At the r2SCAN level, MnCo5Ge2 (space group P4/mmm) shows a magnetization M of 1.29 μB/atom.